wurtzite AlN (P63mc), S on N's site next to Sc on Al's site / hybrid DFT (HSE06) / binding energy (positive if they attract) (Fermi level at the valence band's top): 0.02 eV / binding energy (positive if they attract) (Fermi level at mid-gap): 0.02 eV / binding energy (positive if they attract) (Fermi level at the conduction band's bottom): 0.43 eV / binding energy (positive if they attract) (between neutral defects): 0.43 eV
Hf1 O4 Zr1 (Pc, #7), Ga–Mg defect pair (Ga_Hf–Mg_Hf), ordered alloy phase / PBE0 (remark: some electrons of Ga_Hf–Mg_Hf(-5) may be the host's own; Ga_Hf–Mg_Hf(-5) may not be converged; the host may rearrange around Ga_Hf–Mg_Hf(-5); some electrons of Ga_Hf(-3) may be the host's own; the host may rearrange around Ga_Hf(-3)) / binding energy (positive if they attract) (Ga_Hf(-3) + Mg_Hf(-2) → Ga_Hf–Mg_Hf(-5)): -0.62 eV
zircon-type ZrSiO4, P–vacancy defect pair (P_Si–V_O) / PBE0 / binding energy (positive if they attract) (P_Si(+1) + v_O(+2) → P_Si–v_O(+3)): -0.82 eV / binding energy (positive if they attract) (P_Si(+1) + v_O(0) → P_Si–v_O(+1)): 1.04 eV / binding energy (positive if they attract) (P_Si(+1) + v_O(-1) → P_Si–v_O(0)): 1.51 eV / binding energy (positive if they attract) (P_Si(-1) + v_O(0) → P_Si–v_O(-1)): 1.21 eV / binding energy (positive if they attract) (P_Si(-1) + v_O(-2) → P_Si–v_O(-3)): 1.75 eV
α-quartz SiO2, Al–N defect pair (Al_Si–N_O) / hybrid DFT (HSE06) (remark: the host may rearrange around Al_Si–N_O(+2)) / binding energy (positive if they attract) (Al_Si(+1) + N_O(+1) → Al_Si–N_O(+2)): 2.26 eV
wurtzite ZnO (P63mc), In on Zn's site next to Na on Zn's site / PBE0 (remark: a level of Na_Zn may be missing) / binding energy (positive if they attract) (In_Zn(+1) + Na_Zn(-1) → In_Zn–Na_Zn(0)): 0.50 eV
cubic Sc2O3, Si–Zr defect pair (Si_Sc–Zr_Sc) / DFT (r2SCAN) / binding energy (positive if they attract) (Si_Sc(+1) + Zr_Sc(+1) → Si_Sc–Zr_Sc(+2)): -0.19 eV / binding energy (positive if they attract) (Si_Sc(+1) + Zr_Sc(0) → Si_Sc–Zr_Sc(+1)): 0.28 eV / binding energy (positive if they attract) (Si_Sc(-1) + Zr_Sc(+1) → Si_Sc–Zr_Sc(0)): 0.42 eV / binding energy (positive if they attract) (Si_Sc(-1) + Zr_Sc(0) → Si_Sc–Zr_Sc(-1)): 0.29 eV / binding energy (positive if they attract) (Si_Sc(-1) + Zr_Sc(-1) → Si_Sc–Zr_Sc(-2)): 0.07 eV
monoclinic HfO2, Sn–Sr defect pair (Sn_Hf–Sr_Hf) / PBE0 / binding energy (positive if they attract) (Sn_Hf(0) + Sr_Hf(-2) → Sn_Hf–Sr_Hf(-2)): 0.21 eV
anatase TiO2 (I41/amd), Al on Ti's site next to F on O's site / hybrid DFT (HSE06) (remark: the host may rearrange around Al_Ti(+1)) / binding energy (positive if they attract) (Fermi level at the host's own trapped hole's level): 0.03 eV
diamond cubic Si, Al–Al defect pair (Al_Si–Al_Si) / DFT (r2SCAN) / binding energy (positive if they attract) (Al_Si(-1) + Al_Si(-1) → Al_Si–Al_Si(-2)): -0.83 eV
hexagonal La2O3 (P-3m1, #164), Al–Si defect pair (Al_La–Si_La) / PBE0 / binding energy (positive if they attract) (Al_La(+1) + Si_La(+1) → Al_La–Si_La(+2)): 0.00 eV / binding energy (positive if they attract) (Al_La(0) + Si_La(+1) → Al_La–Si_La(+1)): -0.06 eV / binding energy (positive if they attract) (Al_La(0) + Si_La(-1) → Al_La–Si_La(-1)): 0.38 eV
zinc-blende SiGe, C–H defect pair (C_Si–H_i), ordered alloy phase / hybrid DFT (HSE06) (remark: C_Si–H_i can rearrange into a lower defect; C_Si(0) can rearrange into a lower defect) / binding energy (positive if they attract) (C_Si(0) + H_i(0) → C_Si–H_i(0)): 1.48 eV
Ga1 In1 O4 Zn1 (P2/m, #10), Hf–Hf defect pair (Hf_In–Hf_In), ordered alloy phase / hybrid DFT (HSE06) / binding energy (positive if they attract) (Fermi level at the valence band's top): 0.04 eV / binding energy (positive if they attract) (Fermi level at mid-gap): 0.04 eV / binding energy (positive if they attract) (Fermi level at the conduction band's bottom): 0.04 eV / binding energy (positive if they attract) (between neutral defects): 0.04 eV
zinc-blende AlAs, Te–Te defect pair (Te_As–Te_As) / hybrid DFT (HSE06) (remark: the host may rearrange around Te_As–Te_As(0)) / binding energy (positive if they attract) (Fermi level at the conduction band's bottom): -0.01 eV / binding energy (positive if they attract) (between neutral defects): -0.01 eV
h-BN (P63/mmc), C on B's site next to C on B's site / hybrid DFT (HSE06) / binding energy (positive if they attract) (Fermi level at the valence band's top): -1.48 eV / binding energy (positive if they attract) (Fermi level at mid-gap): -0.78 eV / binding energy (positive if they attract) (Fermi level at the conduction band's bottom): -0.12 eV / binding energy (positive if they attract) (between neutral defects): -0.09 eV
tetragonal GeO2, Al–Sb defect pair (Al_Ge–Sb_Ge) / DFT (r2SCAN) / binding energy (positive if they attract) (Al_Ge(-1) + Sb_Ge(+1) → Al_Ge–Sb_Ge(0)): 0.47 eV
corundum (Al2O3), La–Ti defect pair (La_Al–Ti_Al) / hybrid DFT (HSE06) / binding energy (positive if they attract) (La_Al(+2) + Ti_Al(+1) → La_Al–Ti_Al(+3)): -0.28 eV / binding energy (positive if they attract) (La_Al(+1) + Ti_Al(+1) → La_Al–Ti_Al(+2)): 0.01 eV / binding energy (positive if they attract) (La_Al(0) + Ti_Al(+1) → La_Al–Ti_Al(+1)): 0.33 eV / binding energy (positive if they attract) (La_Al(0) + Ti_Al(0) → La_Al–Ti_Al(0)): 0.14 eV / binding energy (positive if they attract) (La_Al(0) + Ti_Al(-1) → La_Al–Ti_Al(-1)): 0.24 eV / binding energy (positive if they attract) (La_Al(0) + Ti_Al(-1) + e⁻ → La_Al–Ti_Al(-2)): 0.33 eV